Computed values

| formula | symmetry | theory | 5d orbital population per La atom (occupied states) | centroid of the occupied La 5d PDOS (E_F = 0) [eV] | 4f orbital population per La atom (occupied states) | centroid of the occupied La 4f PDOS (E_F = 0) [eV] | 3d orbital population per Ni atom (occupied states) | centroid of the occupied Ni 3d PDOS (E_F = 0) [eV] |
|---|---|---|---|---|---|---|---|---|
| rhombohedral AlZnNiLa | R3m, No. 160 | r2SCAN | 2.3 | -2.11 | 0.2 | -1.59 | 8.9 | -2.02 |